{"compound": "HfF4(100)", "system": "reaction Hf(CF3COO)3* + F* + CF3COOH(g) → Hf(CF3COO)4* + HF(g) at a top Hf atom (originally bonded to 6 F), 1.52 nm² cell", "method": "HSE06-D3(BJ)//r²SCAN+rVV10", "remark": "not checked against measurements; a state may be metastable", "reaction energy of the ligand's uptake [eV]": 1.08}
{"compound": "β-ZrF4(100) + 1 ZrF4 unit", "system": "reaction Zr* + F* + SiBr4(g) → ZrBr* + SiFBr3(g) at the added Zr atom (originally bonded to 6 F), cell area 1.54 nm²", "method": "rev-vdW-DF2//r²SCAN+rVV10", "remark": "not checked against measurements", "reaction energy of the ligand's uptake [eV]": -0.17}